Simulation summary

NdSeCl (space group P21/c) / r²SCAN+rVV10 (remark: 4f moments left out) / total magnetic moment per atom 0.00 Bohr magnetons per atom
CaTiO3 (space group R-3), (01-12) surface / r²SCAN+rVV10 / ionisation energy 5.72 eV
cubic Mg6Bi2PN (space group #225) / r2SCAN meta-GGA / shear modulus of elasticity 42 GPa / modulus of elasticity in tension 103 GPa
hexagonal Lu6WBi2 (10-10) surface (space group #189) / r2SCAN meta-GGA / surface energy σ 0.87 J/m2
CuAlTeS (space group Cc) / the RPA on the rivals' mixture (on r²SCAN's orbitals) / ΔE_RPA relative to the competing phase mixture 42 meV per atom
tetragonal CaCuSF (space group #129) / r2SCAN meta-GGA / total magnetic moment per atom 0.00 Bohr magnetons per atom
tetragonal Ti4VSi3 (space group #140) / r²SCAN+rVV10 / calculated electronic band gap 0.00 eV
orthorhombic molybdenum monoboride (150) surface / r2SCAN meta-GGA / vacuum work function 4.64 eV
galena (lead sulfide), H at an interstitial site / r²SCAN+rVV10, against HSE06's band edges / depth of the defect's deepest level from the nearer band edge 0.12 eV / depth of the donor charge transition level from the CBM 0.12 eV / E_A − E_V 0.69 eV / formation energy of H_i⁺ at the VBM 1.17 eV
AgHg2GaS4 (space group I-42m) / derived from HSE06, and from the study of doping limits (r²SCAN+rVV10, against HSE06's band edges) / doping-limit window width 0.77 eV
orthorhombic LuInO3 (111) surface (space group #73) / r2SCAN meta-GGA / surface energy σ 1.05 J/m2
orthorhombic ScFe2BC (110) surface (space group #63) / r2SCAN meta-GGA / vacuum work function 3.15 eV
SrSi6N8 (space group Imm2) / r2SCAN meta-GGA / total magnetic moment per atom 0.00 Bohr magnetons per atom
orthorhombic NiRu5 (space group #38) / r2SCAN meta-GGA / mean atomic volume 13.1 Å3/atom
tetragonal Th2Au2In (space group #127) / r2SCAN meta-GGA / bulk modulus 103 GPa
Zn3V2O8 (space group Cmce), (010) surface / r2SCAN meta-GGA / E_ads(H2O) -0.87 eV
hexagonal CdThMo3O12 (space group #176) / HSE06 hybrid DFT / calculated electronic band gap 5.28 eV
rhombohedral UZrC2 (10-14) surface (space group #166) / r²SCAN+rVV10 / vacuum work function 2.62 eV
monoclinic Hf15OsGe16 (space group #8), spin-paired calculation / r2SCAN meta-GGA / ρ 11.60 g/cm3 / cohesive energy per atom 5.76 eV/atom / DOS at E_F 0.372 per eV per atom
BaAg2Au3 (space group Cmcm), (310) surface / r2SCAN meta-GGA / surface energy σ 0.69 J/m2
ErTa7O19 (space group P-6c2) / HSE06 hybrid DFT (remark: 4f levels left out) / calculated electronic band gap 4.84 eV
Pd2Cu5 (space group C2/c) / r2SCAN meta-GGA / mean atomic volume 12.5 Å3/atom
tetragonal La2PdAl4Ge2 (space group #139) / r2SCAN meta-GGA / mean atomic volume 21.0 Å3/atom
tetragonal Li2MgTiO4 (space group #121) / HSE06 hybrid DFT / mean atomic volume 11.1 Å3/atom